Simulation summary

LaRuIrB$_{2}$ (I$\bar{4}$m2), on the lattice of LaRuCoB2; r²SCAN; electronic density of states near the Fermi level (within about 0.2 eV): 0.413 states/eV per atom; Drude plasma energy ħω_p averaged over directions: 4.146 eV; in-plane Drude plasma frequency: 4.300 eV; ħω_p,c: 3.821 eV; product of resistivity and electron mean free path, averaged over directions: 14.85 10⁻¹⁶ Ω m²; ρ$_{0λ}$ within the basal plane: 13.86 10⁻¹⁶ Ω m²